Formula	Case	Method	Remark	TS energy relative to separated reactants [eV]
a-Al2O3 with a surface OH coverage of 7.2 per nm²	reaction MoOCl4 → MoOCl3* + Cl*, in-plane cell area 1.11 nm²	rev-vdW-DF2//r2SCAN+rVV10	r2SCAN+rVV10 missed its lab check on barriers; one patch of a glass that a learned potential made; the saddle may be that of another motion; the slab has a lower form	-0.12